Computed values

We ran r²SCAN on wurtzite SiGe (strained +3.6% in shear between [11-20] and [0001]) and found that its lowest q = 0 optical phonon frequency ν_opt (minus sign if imaginary) is 77.16 1/cm.

When rhombohedral BiK2LiCl6 (R3) is calculated with PBEsol+D3(BJ) (remark: doubtful), the mean atomic volume is 25.7 Å^3/atom.

When Zn2LaAs2 (P-3m1) is calculated with HSE (remark: without LO-TO splitting), the highest-frequency Γ mode without LO–TO splitting is 198 1/cm.

When ZrPdGe2 (P4/nmm) is calculated with SevenNet-l3i5 (machine-learned potential), the bulk modulus is 126 GPa.

When monoclinic AlGaS2Se (Cm) (under uniaxial strain of -1.2% in the [010] direction) is calculated with evGW@r2SCAN, the computed minimum direct band gap is 3.807 eV.

When Ga2AlNP2 (Imm2) (-3% biaxial strain in the (001) plane, other dimensions held) is calculated with N12, the strain-induced change in total energy is 26.18 meV per atom and the average of the two in-plane principal stresses (tension taken as positive) is -9.033 GPa.

We ran HSE03+SOC on orthorhombic Zr2CaSrO6 (Imm2) and found that its lowest q = 0 optical phonon frequency ν_opt (minus sign if imaginary) is 32.56 1/cm.

When SnHgSeTe (P-6m2) is calculated with HISS, the computed energy band gap is 0.00 eV.